Calculated properties

Formula & System & Functional & Reactant Ge-N distance to the leaving group [Å] & Overall Wiberg-Mayer bond order between the leaving ligand and the rest of the complex & Inverse compliance constant of the breaking bond [N/m] & Q$_{Bader}$(L), L = leaving ligand, reactant geometry [e] & Vertical electronic dissociation energy (unrelaxed fragments) [kJ/mol] \\
\hline
gas-phase reaction Ge(hmds)2 → Ge(hmds) + hmds & hmds: bis(trimethylsilyl)amido & PBE0-D3(BJ) & 1.878 & 0.97 & 245 & -0.56 & 369 \\
gas-phase reaction GeH3(NEtMe) → GeH3 + NEtMe & - & PBE0-D3(BJ) & 1.836 & 0.88 & 324 & -0.53 & 303 \\